gaseous NS, name: nitrogen monosulfide
functional: G0W0@ωB97X-D3(BJ)//ωB97X-D3(BJ)
remark: not checked against measurements
E$_B$ of occupied level 1 (numbered from the HOMO, degenerate levels grouped): 9.1 eV
E$_B$ of occupied level 2 (numbered from the HOMO, degenerate levels grouped): 13.0 eV
E$_B$ of occupied level 3 (numbered from the HOMO, degenerate levels grouped): 13.4 eV
E$_B$ of occupied level 4 (numbered from the HOMO, degenerate levels grouped): 13.9 eV
E$_B$ of occupied level 5 (numbered from the HOMO, degenerate levels grouped): 14.0 eV
E$_B$ of occupied level 6 (numbered from the HOMO, degenerate levels grouped): 14.5 eV

gaseous SiF(NH2), name: amidofluorosilicon
functional: G0W0@ωB97X-D3(BJ)//ωB97X-D3(BJ)
E$_B$ of occupied level 1 (numbered from the HOMO, degenerate levels grouped): 9.8 eV
E$_B$ of occupied level 2 (numbered from the HOMO, degenerate levels grouped): 11.2 eV
E$_B$ of occupied level 3 (numbered from the HOMO, degenerate levels grouped): 15.0 eV
E$_B$ of occupied level 4 (numbered from the HOMO, degenerate levels grouped): 15.5 eV
E$_B$ of occupied level 5 (numbered from the HOMO, degenerate levels grouped): 16.2 eV
E$_B$ of occupied level 6 (numbered from the HOMO, degenerate levels grouped): 17.6 eV

gaseous AlMe2(NEt2), name: (diethylamido)dimethylaluminium
functional: G0W0@ωB97X-D3(BJ)//ωB97X-D3(BJ)
E$_B$ of occupied level 1 (numbered from the HOMO, degenerate levels grouped): 8.3 eV

gaseous RhCl2(OH), name: dichloro(hydroxo)rhodium
functional: G0W0@ωB97X-D3(BJ)//ωB97X-D3(BJ)
remark: not checked against measurements; a ground state's spin is unsure
E$_B$ of occupied level 1 (numbered from the HOMO, degenerate levels grouped): 10.1 eV
E$_B$ of occupied level 2 (numbered from the HOMO, degenerate levels grouped): 10.5 eV
E$_B$ of occupied level 3 (numbered from the HOMO, degenerate levels grouped): 11.6 eV
E$_B$ of occupied level 4 (numbered from the HOMO, degenerate levels grouped): 12.3 eV
E$_B$ of occupied level 5 (numbered from the HOMO, degenerate levels grouped): 12.4 eV
E$_B$ of occupied level 6 (numbered from the HOMO, degenerate levels grouped): 13.4 eV